1. Mg₂AtBr₃ [P-3m1]: r²SCAN+rVV10 calculated energy band gap 4.21 eV
2. Li₂ZrCl₆ (lithium zirconium chloride) [P-31c]: hybrid DFT (HSE06) calculated energy band gap 4.83 eV